First-principles data

Within HSE12+SOC, Hg<sub>8</sub>S<sub>7</sub>Se (P3m1) is found to have a calculated min. direct gap of 0.216 eV.
Within r2SCAN+D3(BJ), InGaSe<sub>2</sub>I<sub>2</sub> (Cm) (-1.5% equibiaxial strain in (010)) is found to have a calculated min. direct gap of 1.452 eV.
HfSnS<sub>2</sub>Se<sub>2</sub> (Cm) was studied in r2SCAN+rVV10 (remark: doubtful: the gap is so narrow that the bands may be crossed or inverted), where its calculated min. direct gap equals 0.675 eV.
SnGe7Si4 (P1) (-0.8% biaxial strain in the (001) plane) was studied in WC, where its calculated min. direct gap equals 0.411 eV.